crystal	case	functional	remark	result
Ge(111) with one H on each top Ge atom	etch step (*Ge)GeF3 + F(g) → *Ge• + GeF4(g) (F• breaking the last Ge-Ge back bond; once the site has reacted with 2 HF), 1.25 nm² surface cell	RPBE//r2SCAN+rVV10	r2SCAN+rVV10 missed its lab check on barriers; its electronic state is in doubt; no saddle was found; semilocal DFT tends to lower or remove radicals' barriers	highest overall barrier between any state and a later state, with the desorption step counted 0.00 eV
inward diffusion of S at the Si-terminated hexagonal MoSi2(10-11) surface	1.4 S atoms/nm², from its most stable site on the surface to that up to 2.15 Å deep	rev-vdW-DF2	not checked against measurements; the saddle leads to a state with a displaced host atom	ZPE-uncorrected overall barrier 5.18 eV; zero-point vibrational energy (ZPVE) correction to the barrier height -0.01 eV; pre-exponential factor at 300 °C 3.8e+12 s⁻¹
H-terminated Si(110) (one H per surface Si atom)	etch step (*Si)(*SiH)2Si• + Br2(g) → (*Si)(*SiH)2SiBr + Br(g) (the dangling bond taking Br from Br2), 1.25 nm² surface cell	HSE06-D3(BJ)//r2SCAN+rVV10	this method missed its lab check on barriers; no saddle was found; semilocal DFT tends to lower or remove radicals' barriers	maximum energy increase from any state to any later state along the reaction path, counting desorption 0.46 eV
inward migration of chlorine at the Co/Si-terminated (100) surface of CoSi	1.3 Cl per nm², inward diffusion, most stable site on the surface to most stable site at 2.15–4.3 Å depth	RPBE on rescaled rev-vdW-DF2 geometries	not checked against measurements; a lower route may have been missed; the saddle leads to a state with a displaced host atom	ZPE-uncorrected overall barrier 9.72 eV